La2Ni4AuSb3 (P-4m2), neutral Sb interstitial, 30-atom cell by vdW-DF2 → density of states within about 0.4 eV of the Fermi energy 0.541 states/eV per atom
Mo3ReS4Se4 (Pmm2), neutral antisite Se on the Mo sublattice (site 3 of 3), 24-atom cell by BEEF-vdW → density of states within about 0.4 eV of the Fermi energy 0.399 states/eV per atom
Ga2GeIn2Te5 (Cm) by r2SCAN+SOC → density of states within about 0.4 eV of the Fermi energy 0.334 states/eV per atom
MoSeTe3Zr (P3m1) by DFT-LDA → density of states within about 0.4 eV of the Fermi energy 0.401 states/eV per atom